{"compound": "non-crystalline SiO2 with 4.1 surface OH groups per square nanometer", "system": "reaction O-H* + Mo(NtBu)2(NMe2)2 → O-Mo(NtBu)2(NMe2)* + HNMe2 (Mo(NtBu)2(NMe2)2 = bis(tert-butylimido)bis(dimethylamido)molybdenum) at a full inhibitor layer of acetic acid (bound by AcOH + OH* → C2H3O2* + H2O; 3.4 per nm²), less one molecule per cell,, supercell area of 1.45 nm²", "method": "optB88-vdW//r2SCAN+rVV10", "remark": "not checked against measurements; one patch of a glass that a learned potential made; the slab has a lower form", "ΔEr for forming the adsorbed products from the non-interacting reactants [eV]": -1.84}
{"compound": "β-Si3N4(0001) with 6.0 NH2 and 6.0 NH per nm²", "system": "etch step (*N)2(*NH)Si(SH) + HF(g) + H2O(g) → (*N)2(*NH)SiF + H2O(g) + H2S(g) (HF replacing SH, with H2O as the proton's relay), 1.50 nm² cell", "method": "rev-vdW-DF2//r2SCAN+rVV10", "remark": "not checked against measurements", "ΔE_rxn with reactants and products at infinite separation [eV]": -0.83, "reaction energy before product desorption (relative to isolated reactants) [eV]": -1.40, "energy cost of releasing both volatile products from the surface into the gas phase [eV]": 0.58}
{"compound": "the reaction PH* → H* + P* on Si-terminated CoSi2(111)", "method": "optB88-vdW//rev-vdW-DF2", "remark": "not checked against measurements", "reaction energy for separately adsorbed reactants and products [eV]": -0.07}
{"compound": "reaction SiO* → O* + Si* on Si-terminated tetragonal MoSi2(112) precovered with 14.5 O per nm²", "system": "A = 1.24 nm²", "method": "optB88-vdW//rev-vdW-DF2", "remark": "not checked against measurements; the surface itself rearranges; the layer rearranges into a higher form than its reference, and a lower one may exist; the layer has a lower arrangement that the search missed; may include a further rebuilding of the surface", "reaction energy for separately adsorbed reactants and products [eV]": 1.16}
{"compound": "reaction Sc(MeCp)3* + H* → Sc(MeCp)2* + MeCpH* on Al/Sc-terminated Al3Sc(111)", "system": "MeCpH: 1-methylcyclopentadiene", "method": "r2SCAN+rVV10//rev-vdW-DF2", "remark": "this method puts whole depositions too far uphill", "reaction energy for separately adsorbed reactants and products [eV]": 0.02}
{"compound": "loss of one Cl atom from adsorbed SiClI to the surface, forming SiI* and Cl*, on Si-terminated TaSi2(10-12)", "method": "RPBE//rev-vdW-DF2", "remark": "not checked against measurements", "reaction energy for separately adsorbed reactants and products [eV]": -0.68}
{"compound": "bare Si(100) with tilted surface dimers in a p(2×2) arrangement", "system": "etch step CHF3(g) → CHF2 (on 1 Si) + F (on 1 Si) (CHF3 breaking its C-F bond), cell area 1.18 nm²", "method": "HSE06-D3(BJ)//r2SCAN+rVV10", "remark": "not checked against measurements; its electronic state is in doubt", "reaction energy from the separated reactants to the product, at the best site found [eV]": -2.64}
{"compound": "H-covered Si(001)-2×1", "system": "reaction H* + H* → H2(g) (recombinative desorption) at the two atoms of one dimer (Si-H and C-H), 2.36 nm² cell", "method": "r2SCAN+rVV10", "remark": "not checked against measurements", "reaction energy to the separated products [eV]": 2.28, "reaction energy to the adsorbed products, before desorption [eV]": 2.25, "product desorption energy [eV]": 0.03}
{"compound": "Mo(CH2CHCH2)* + O* → Mo(CH2CCH2)* + OH* on Mo(111)", "method": "rev-vdW-DF2", "remark": "this method puts whole depositions too far uphill", "reaction energy for separately adsorbed reactants and products [eV]": 0.58}
{"compound": "the reaction Mo(HI)(NH)I3* → Mo(NH)I3* + HI* on Mo/N-terminated β-Mo2N(001)", "method": "optB88-vdW//rev-vdW-DF2", "remark": "this method puts whole depositions too far uphill; the program warned about an electronic state", "reaction energy for separately adsorbed reactants and products [eV]": -0.40}
{"compound": "non-crystalline HfO2 with 6.7 surface OH groups per square nanometer", "system": "reaction O-H* + HfI4 → O-HfI3* + HI at a full inhibitor layer of ethanol (bound by EtOH + OH* → C2H5O* + H2O; 5.9 per nm²), less one molecule per cell,, supercell area of 1.19 nm²", "method": "ωB97M-V//r2SCAN+rVV10", "remark": "not checked against measurements; one patch of a glass that a learned potential made", "reaction energy between isolated reactants and isolated products [eV]": 0.50}
{"compound": "loss of one Cl atom from adsorbed Al(CH3)ClF to the surface, forming Al(CH3)F* and Cl*, on Al-terminated RuAl(100)", "method": "r2SCAN+rVV10//rev-vdW-DF2", "remark": "this method puts whole depositions too far uphill", "reaction energy for separately adsorbed reactants and products [eV]": 0.73}